DFT results

Compound & Space group & Case & Functional & Remark & Result \\
\hline
Ti2Rh & I4/mmm & Ga substituting for Rh, 1 in 9 & r²SCAN+SOC & doubtful: it includes the strain energy of another functional's geometry & energy of substitution 1.3 eV \\
MoVPtSe6 & Cm & sheet, thickness 1 layer & HSE06 & - & N(E) within ~0.2 eV of EF 0.231 states/eV per atom \\
Rh3IrBa4Sb4F4 & I-42m & - & LDA & - & N(E) within ~0.4 eV of EF 0.477 states/eV per atom \\
SnMnSb2O8 & Cmmm & - & WC & not the ground state & N(E) within ~0.4 eV of EF 0.165 states/eV per atom; spin polarisation in the vicinity of the Fermi level 79.94 %; largest local spin magnetic moment μ_spin 4.285 Bohr magnetons \\
CuIrLa & C2/m & neutral Ir vacancy, 36-atom simulation cell, with respect to the elemental phases & r²SCAN+D3(BJ) & - & energy of formation 2.3 eV \\
Si11C & Pmm2 & Bi dopant on a Si site (site 5 of 7), 1 out of 44 & r²SCAN+SOC & doubtful: it includes the strain energy of another functional's geometry & energy of substitution 1.8 eV \\
Al4Ti7NaN4 & Pm & two dopants in close proximity & PBEsol & - & N(E) within ~0.4 eV of EF 0.469 states/eV per atom \\
Zr2AuB2 & Cmmm & - & r2SCAN & - & volume per atom 14 Å³/atom \\